tetragonal WCo8 (No. 139)
functional: DFT (PBEsol)
remark: without LO-TO splitting
highest phonon wavenumber at q = 0 (without LO–TO splitting): 292 cm^-1

tetragonal MgSc2Se4 (No. 111)
functional: DFT (PBEsol)
remark: without LO-TO splitting
highest phonon wavenumber at q = 0 (without LO–TO splitting): 296 cm^-1

tetragonal AgCuAlInSe4 (No. 82)
functional: DFT (PBEsol)
remark: without LO-TO splitting
highest phonon wavenumber at q = 0 (without LO–TO splitting): 356 cm^-1

monoclinic IrCuS4 (No. 10)
functional: PET-MAD-S 1.6 (machine-learned potential)
remark: without LO-TO splitting
highest phonon wavenumber at q = 0 (without LO–TO splitting): 412 cm^-1

tetragonal CsTlLi2Br4 (No. 121)
functional: DFT (PBEsol)
remark: without LO-TO splitting
highest phonon wavenumber at q = 0 (without LO–TO splitting): 254 cm^-1

hexagonal Ti2WCu6 (No. 191)
functional: PET-MAD-S 1.6 (machine-learned potential)
remark: without LO-TO splitting
highest phonon wavenumber at q = 0 (without LO–TO splitting): 268 cm^-1

tetragonal Hf2Si3C5 (No. 119)
functional: MACE-MPA-0 (machine-learned potential)
remark: without LO-TO splitting
highest phonon wavenumber at q = 0 (without LO–TO splitting): 695 cm^-1

rhombohedral Bi8Te3 (No. 166)
functional: SevenNet-0+D3(BJ) (machine-learned potential)
remark: without LO-TO splitting
highest phonon wavenumber at q = 0 (without LO–TO splitting): 130 cm^-1

monoclinic CCl3F3Si (No. 12)
functional: r2SCAN+D3(BJ)
remark: without LO-TO splitting
highest phonon wavenumber at q = 0 (without LO–TO splitting): 1197 cm^-1

rhombohedral TiTaCo3Ag (No. 160)
functional: PET-OMat-S (machine-learned potential)
remark: without LO-TO splitting
highest phonon wavenumber at q = 0 (without LO–TO splitting): 368 cm^-1

C24H16 (P21), at 8 GPa
functional: r2SCAN+D3(BJ)
remark: doubtful: the cell isn't fully relaxed; without LO-TO splitting
highest phonon wavenumber at q = 0 (without LO–TO splitting): 3303 cm^-1

trigonal Co3Pd2Fe3 (No. 156)
functional: MACE-MPA-0 (machine-learned potential)
remark: without LO-TO splitting
highest phonon wavenumber at q = 0 (without LO–TO splitting): 230 cm^-1

monoclinic C4Te6 (No. 14), external pressure of 4 GPa
functional: PET-OMAD-S+D3(BJ) (machine-learned potential)
remark: without LO-TO splitting
highest phonon wavenumber at q = 0 (without LO–TO splitting): 1482 cm^-1

orthorhombic In5B2P5As2 (No. 44)
functional: SevenNet-0+D3(BJ) (machine-learned potential)
remark: without LO-TO splitting
highest phonon wavenumber at q = 0 (without LO–TO splitting): 633 cm^-1

triclinic C10H8N2S (No. 2), external pressure of 3 GPa
functional: HSE06+D3(BJ)
remark: without LO-TO splitting
highest phonon wavenumber at q = 0 (without LO–TO splitting): 3284 cm^-1

PbB2S4 (I422)
functional: DFT (PBEsol)
remark: without LO-TO splitting
highest phonon wavenumber at q = 0 (without LO–TO splitting): 779 cm^-1